Task: estimate the RPBE result for C54 TiSi2 with Ta substituted on Ti sites at the (011) twin boundary (area per solute 1.13 nm², axis convention a < b < c) (remark: not checked against measurements).
Answer: min E_seg vs. substitutional solute in bulk TiSi2 (E_seg < 0: segregation favored) 0.06 eV